crystal  system  functional  remark  log10(reaction probability per collision from the gas) at 300 °C, site blocking by the layer ignored
reaction MoH2Cp2* → MoHCp2* + H* on Mo(110) precovered with 11.4 O per nm²  1.75 nm² surface supercell  harmonic transition-state theory on rev-vdW-DF2  this method missed its lab check on clean surfaces' barriers; the layer has a lower arrangement that the search missed; the barrier may be far too high, as the path may not begin at the reactant's lowest pose; the layer rearranges into a higher form than its reference, and a lower one may exist; only an estimate, as no saddle converged; may be too fast, as any rise to the separated fragments isn't counted  0.0
reaction Ru(cymene)(tmm)* → Ru(cyclo[C(CH(CH3)2)CHCHC(CH2)CHCH])(tmm)* + H* on Ru(0001) precovered with 7.5 CO per nm²  1.59 nm² cell, cymene: p-cymene, tmm: trimethylenemethane  harmonic transition-state theory on rev-vdW-DF2  this method missed its lab check on clean surfaces' barriers; any barrier to entering the layer is left out; may be too fast, as any rise to the separated fragments isn't counted  0.0